Computed values

BaLa2SnO6 (space group R3) was studied in HSE06+BSE (remark: doubtful), where its binding energy of the lowest direct exciton equals 0.491 eV and its refractive index at 589 nm with excitons equals 2.077.
NaCaLaBr6 (space group P3) (ε_biax = -0.75% in the (11-20) plane) was studied in HSE06+BSE (remark: doubtful), where its binding energy of the lowest direct exciton equals 0.916 eV, its energy of the lowest bright exciton equals 4.199 eV and its refractive index at 589 nm with excitons equals 2.139.
RbNa2BN2 (space group I4/mmm) (lattice fixed to that of KNa2BN2) was studied in HSE06+BSE, where its binding energy of the lowest direct exciton equals 0.799 eV and its refractive index at 589 nm with excitons equals 1.950.
Within HSE06+BSE, HfW2O8 (space group P-3m1) is found to have a binding energy of the lowest direct exciton of 1.352 eV, an energy of the lowest bright exciton of 4.086 eV and a refractive index at 589 nm with excitons of 1.982.
Within HSE06+BSE, RbHgScF6 (space group P312) (-1.2% uniaxial strain parallel to [11-20]) is found to have a binding energy of the lowest direct exciton of 2.227 eV, an energy of the lowest bright exciton of 3.187 eV and a refractive index at 589 nm with excitons of 1.580.
Within HSE06+BSE, K2MgH3F (space group Immm) (at 1.5 GPa) is found to have a binding energy of the lowest direct exciton of 0.831 eV, an energy of the lowest bright exciton of 4.298 eV and a refractive index at 589 nm with excitons of 1.884.
LiSc2TaO6 (space group R3) (ε_biax = +2.25% in the (0001) plane) was studied in G0W0+BSE, where its binding energy of the lowest direct exciton equals 1.106 eV, its energy of the lowest bright exciton equals 5.101 eV and its refractive index at 589 nm with excitons equals 2.121.
Within HSE06+BSE, MgO (space group P63/m) is found to have a binding energy of the lowest direct exciton of 0.849 eV and a refractive index at 589 nm with excitons of 1.734. As measured, MgO (Fm-3m) has an exciton binding energy of 89 meV, or 0.089 eV and a refractive index of 1.7366 (at 589 nm, isotropic).
NaInHfF6 (space group P312) was studied in HSE06+BSE, where its binding energy of the lowest direct exciton equals 0.967 eV, its energy of the lowest bright exciton equals 4.338 eV and its refractive index at 589 nm with excitons equals 1.752.
AlInSi2O7 (space group C2) was studied in HSE06+BSE, where its binding energy of the lowest direct exciton equals 0.562 eV, its energy of the lowest bright exciton equals 4.983 eV and its refractive index at 589 nm with excitons equals 1.825.
Within HSE06+BSE, γ-P3N5 (space group Imm2) (at 8 GPa) is found to have a binding energy of the lowest direct exciton of 0.490 eV and a refractive index at 589 nm with excitons of 2.309.
LiO2Cl (space group Cmcm) (at 2 GPa) was studied in G0W0+BSE, where its binding energy of the lowest direct exciton equals 3.005 eV and its refractive index at 589 nm with excitons equals 1.641.
MgTiF6 (space group Fm-3m) was studied in HSE06+BSE, where its binding energy of the lowest direct exciton equals 3.599 eV, its energy of the lowest bright exciton equals 4.572 eV and its refractive index at 589 nm with excitons equals 1.573.